Computed values

Formula  Symmetry  System  Theory  Remark  Result
2H-TaS2  -  free-standing 2D crystal, 2 ML  rev-vdW-DF2  doubtful: the average over energy may be far from the value at the Fermi level itself, and can even change the other way  mean density of states in a window of roughly ±0.2 eV centred on EF 0.791 states/eV per atom
GaIn2Sr4  R-3m  (10-11) face, 4.8-Å-thick slab  WC  -  mean density of states in a window of roughly ±0.2 eV centred on EF 1.575 states/eV per atom
SnPdSe3  P21/m  free-standing 2D crystal, number of layers: 1  optB88-vdW  doubtful: the k-mesh, or the interpolation on it, may be too coarse  mean density of states in a window of roughly ±0.2 eV centred on EF 0.368 states/eV per atom
Mo5V6Ti  Cmmm  (010) face, 6.5-Å-thick slab  vdW-DF3-opt2  -  mean density of states in a window of roughly ±0.2 eV centred on EF 1.338 states/eV per atom
Al2Ti  Pmmn  (100) face, 7.7-Å-thick slab  LDA  -  mean density of states in a window of roughly ±0.2 eV centred on EF 0.912 states/eV per atom
Sn5GaMg4  P4/mmm  (110) face, 9.4-Å-thick slab  WC  doubtful  mean density of states in a window of roughly ±0.2 eV centred on EF 0.333 states/eV per atom
Ti2MoAl3  Cmmm  -  r2SCAN+SOC  -  mean density of states in a window of roughly ±0.2 eV centred on EF 0.673 states/eV per atom
Ti5In4  -  (110) film, about 7 Å thick  r2SCAN  -  mean density of states in a window of roughly ±0.2 eV centred on EF 1.126 states/eV per atom
RuSc4Mg3  P4/mmm  (110) face, 4.5-Å-thick slab  HSE06  -  mean density of states in a window of roughly ±0.2 eV centred on EF 0.595 states/eV per atom
PbTe3  P4/nmm  (100) surface, 11.2 Å film  HSE12  -  mean density of states in a window of roughly ±0.2 eV centred on EF 0.218 states/eV per atom
Fe4MnV5  P4/mmm  (101) face, 11.1-Å-thick slab  r2SCAN  doubtful: this method may have relaxed the cell to another structure than the given one  mean density of states in a window of roughly ±0.2 eV centred on EF 0.767 states/eV per atom; spin polarization ratio near the Fermi energy -12.55 %; largest on-site spin moment 3.790 μB
Zr2CoSi2  C2/m  (010) surface, 7.7 Å film  WC  -  mean density of states in a window of roughly ±0.2 eV centred on EF 0.950 states/eV per atom
ZnAgYLa  F-43m  (110) face, 7.7-Å-thick slab  r2SCAN  -  mean density of states in a window of roughly ±0.2 eV centred on EF 1.009 states/eV per atom
Tc2P3  C2/m  (100) face, 20.4-Å-thick slab  r2SCAN+SOC  -  mean density of states in a window of roughly ±0.2 eV centred on EF 0.351 states/eV per atom
Co4IrRu2  R3m  -  optPBE-vdW  -  mean density of states in a window of roughly ±0.2 eV centred on EF 1.317 states/eV per atom; spin polarization ratio near the Fermi energy -25.11 %; largest on-site spin moment 1.514 μB
IrThSi3  I4mm  (100) face, 4.2-Å-thick slab  HSEsol  -  mean density of states in a window of roughly ±0.2 eV centred on EF 0.396 states/eV per atom
TiTaNi2Si2  Amm2  (010) surface, 5.9 Å film  HSE06  -  mean density of states in a window of roughly ±0.2 eV centred on EF 0.476 states/eV per atom
Sc4Y5Mg  P4/mmm  -  HISS  -  mean density of states in a window of roughly ±0.2 eV centred on EF 1.228 states/eV per atom
SnTi5  Cmmm  (100) face, 8.0-Å-thick slab  r2SCAN  -  mean density of states in a window of roughly ±0.2 eV centred on EF 1.160 states/eV per atom
GaNiPtSc  P63mc  (10-10) face, 7.2-Å-thick slab  HISS+SOC  -  mean density of states in a window of roughly ±0.2 eV centred on EF 0.441 states/eV per atom
Sn2Al3RhSc3  -  thin film exposing the (10-10) face, film thickness ~12 Å, plane indexed on the ordered lattice, Zr replacing the outermost Sc atoms  r2SCAN  doubtful  mean density of states in a window of roughly ±0.2 eV centred on EF 0.292 states/eV per atom
SrNi2Ga2  -  (001) film, about 9 Å thick (on the ordered crystal's own axes), with Pt for the outermost Ni  HSE06  -  mean density of states in a window of roughly ±0.2 eV centred on EF 0.364 states/eV per atom
ScZn2  P6/mmm  (11-20) surface, 4.3 Å film  PBEsol  -  mean density of states in a window of roughly ±0.2 eV centred on EF 1.217 states/eV per atom
Sn2Pt4YCa  P-6m2  (11-20) face, 11.3-Å-thick slab  r2SCAN  -  mean density of states in a window of roughly ±0.2 eV centred on EF 0.485 states/eV per atom
Sc3Pt2Ga3  -  (10-10) film, about 12 Å thick (on the ordered crystal's own axes)  rev-vdW-DF2  -  mean density of states in a window of roughly ±0.2 eV centred on EF 0.550 states/eV per atom
RuWV  -  thin film exposing the (100) face, about 8 Å thick, with iron in place of the outermost ruthenium  LDA  -  mean density of states in a window of roughly ±0.2 eV centred on EF 1.142 states/eV per atom; spin polarization ratio near the Fermi energy -23.48 %; largest on-site spin moment 2.449 μB
Sn2NiCu2Au  C2/m  (100) face, 13.0-Å-thick slab  PBEsol  -  mean density of states in a window of roughly ±0.2 eV centred on EF 0.413 states/eV per atom
Ti2NiAl  I4/mmm  (100) surface, 10.3 Å film  HSEsol  -  mean density of states in a window of roughly ±0.2 eV centred on EF 0.585 states/eV per atom
Pd2ThGe2  -  thin film exposing the (100) face, about 8 Å thick, with silicon in place of the outermost germanium  r2SCAN  -  mean density of states in a window of roughly ±0.2 eV centred on EF 0.684 states/eV per atom
FeSr2BaO5  -  thin film exposing the (010) face, film thickness ~12 Å, plane indexed on the ordered lattice, S replacing the outermost O atoms  r2SCAN  doubtful  mean density of states in a window of roughly ±0.2 eV centred on EF 0.122 states/eV per atom; spin polarization ratio near the Fermi energy -4.06 %
Ta2BP  P63/mmc  -  r2SCAN+SOC  -  mean density of states in a window of roughly ±0.2 eV centred on EF 0.199 states/eV per atom
Ba2RhPdGa  P4/nmm  (100) surface, 8.9 Å film  vdW-DF2  -  mean density of states in a window of roughly ±0.2 eV centred on EF 0.602 states/eV per atom